HSE run on near-interface V_O–H complex for SiO2 on polar-face 4H-SiC, 0.7 Å into a-SiO2 from interface 2, SiO2/4H-SiC(000-1) (C face) (remark: one site in one model; this method missed its lab check) finished: Fermi level above the 4H-SiC VBM at which charge states +1 and 0 have equal formation energy = 1.44 eV, Fermi level above the 4H-SiC VBM at which charge states 0 and -1 have equal formation energy = 2.71 eV
HISS run on B_C substituent at a C dangling-bond site with three Si back-bonds near the Al2O3/4H-SiC(0001) interface, 4H-SiC(000-1) C-face/Al2O3, interface no. 2, 1.1 Å on the semiconductor side (remark: one site in one model; one charge is only metastable; the same calculation in HSE06 missed its lab check) finished: Fermi level above the 4H-SiC VBM at which charge states +2 and +1 have equal formation energy = -0.10 eV